First-principles data

Formula & Symmetry & Case & Method & Result \\
\hline
VNi₅ & Cmmm & - & MS0 & electronic DOS in a window of about ±0.2 eV centered on the Fermi energy 1.138 states/eV per atom \\
Ba₃Sc₂Cu₂O₅Te₂ & I4/mmm & - & DFT-LDA & formation energy from the elements -2.59 eV per atom \\
Ti2Ge & I4/mcm & on the lattice of Hf2Ge & GGA-PBEsol & electronic DOS in a window of about ±0.2 eV centered on the Fermi energy 0.674 states/eV per atom \\
LaCuTe & P-6m2 & on the lattice of LaPdTe & HSE12 & calculated Eg 0.00 eV \\